According to HSE06 on r2SCAN geometries, a Ga atom (with a share of the trapped electrons; neighbours O at 1.89, 1.90 and 1.91 Å; nearest metal Ga at 2.37 Å; 2.28 Å from the defect) at interstitial H (charge -1; as a hydroxyl; nearest metals Ga at 2.3 Å, Ga at 2.6 Å, In at 2.9 Å, Ga at 2.9 Å and Zn at 3.0 Å) in amorphous phase of InGaZnO4 (270 K/ps quench) (remark: such values missed their lab check; a learned potential made the glass; metals trap two of the electrons, and in HSE06 such forms are almost never as stable as charge +1; includes a lasting rearrangement of the glass) has a ⁷¹Ga quadrupolar coupling constant C_Q of -18.8 MHz and a quadrupole asymmetry parameter η of 0.30.